DFT results

Q: What does PET-OMat-S (machine-learned potential) give for Ga4AlAs2Sb3 [Imm2]?
A: The bulk modulus is 50 GPa.

Task: estimate the PET-MAD-S 1.6 (machine-learned potential) result for Nb3MoRu2 [Cmmm].
Answer: bulk modulus 190 GPa

Q: What does PET-OMat-S (machine-learned potential) give for tetragonal Sc4ZrTiIn6 [I4/mmm]?
A: The bulk modulus is 71 GPa.

Task: estimate the DFT-PBEsol result for monoclinic Hg4Mg2SeTe5 [Cm].
Answer: bulk modulus 41 GPa